Task: estimate the band alignment in G0W0 (on r²SCAN's bands) result for a (310)-oriented Pb2K2O3 surface (space group I2_13) (remark: from the mean of two faces 0.3 eV apart; about 1.1 eV more on a face of like energy).
Answer: IP (G0W0) 3.98 eV and electron affinity χ of the lowest-energy surface from G_0W_0 1.07 eV

Task: estimate the HSE06 hybrid DFT result for Ca5Ge2As6 (space group Pbam).
Answer: calculated energy band gap 0.45 eV

Q: What does r²SCAN+rVV10 give for YGeTe3 (space group C2/m)?
A: The ΔEf is -0.76 eV/atom.

Q: What does r2SCAN meta-GGA give for Sn2Rh2Sc (space group Pmmn)?
A: The V/N is 19.2 Å^3/atom.

Task: estimate the r²SCAN+rVV10 result for a (0001)-oriented Cr2Nb2C3 surface (space group R-3m) (non-spin-polarized).
Answer: E_vac − EF 4.39 eV

Task: estimate the RPBE result for a (11-21)-oriented Ni6Si2B surface (space group P-62m) (remark: on the NiB side of (11−21), nearest to Ni).
Answer: RPBE activation energy for H2S* dissociation 0.07 eV and ETS for H2S dissociation in RPBE -0.427 eV

Task: estimate the r²SCAN+rVV10 result for CsHgBr2Cl (space group P4/mmm).
Answer: ρ_calc 5.39 g/cm3, formation energy with respect to competing phases 18 meV per atom, cohesive energy 2.43 eV/atom and electronic density of states at the Fermi level N(EF) 0.09 per eV per atom

Q: What does RPBE give for a (010)-oriented Pd5Te2 surface (space group C2/m) (slab: large)?
A: The adsorption energy of OOH calculated with the RPBE functional is 3.98 eV.

Q: What does r²SCANh give for Sn3CoAg8Te4S8 (space group Fmm2)?
A: The ΔEf is -0.24 eV/atom.

Task: estimate the r2SCAN meta-GGA result for a (010)-oriented V3Ba2O9 surface (space group P2_1) (remark: may be polar).
Answer: surface energy per unit area 0.74 J/m2

Q: What does r2SCAN meta-GGA give for Ni3MnZrSc (space group R3m)?
A: The compression modulus is 142 GPa.

Task: estimate the r2SCAN meta-GGA result for a (01-1)-oriented RuSn11Ba4O16 surface (space group P1).
Answer: surface energy per unit area 0.37 J/m2